Calculated properties

| Crystal | Symmetry | Functional | Lowest optical phonon at the zone centre (negative if imaginary) [cm⁻¹] |
|---|---|---|---|
| tetragonal PtIn5 | I4/mcm | PET-OMat-S (machine-learned potential) | 45.57 |
| YTiNbIr2 | I-4m2 | PET-OMAD-S (machine-learned potential) | 102.5 |
| monoclinic Sr2In2Al | C2/m | GGA-PBEsol | 55.92 |
| Fe5Ir | Cmmm | GGA-PBEsol | 144.7 |
| tetragonal Ti2TaGe | P4/mmm | PET-MAD-S 1.6 (machine-learned potential) | 142.9 |
| cubic TiAl12 | Im-3 | PET-OMat-S (machine-learned potential) | 126.7 |
| monoclinic Mn2TiSe4 | Cm | PET-OMat-S (machine-learned potential) | 82.60 |
| tetragonal Ti3WRu2 | P4/mmm | GGA-PBEsol | 101.4 |
| tetragonal Rb2NiH4 | I4/mmm | PET-OMat-S (machine-learned potential) | 66.31 |
| Hf3S3Se2Te | R3 | rVV10 | 53.69 |
| orthorhombic ScTi2Sb | Cmcm | PET-MAD-S 1.6 (machine-learned potential) | 76.94 |
| tetragonal ZrTaSi | P4/nmm | PET-MAD-S 1.6 (machine-learned potential) | 126.5 |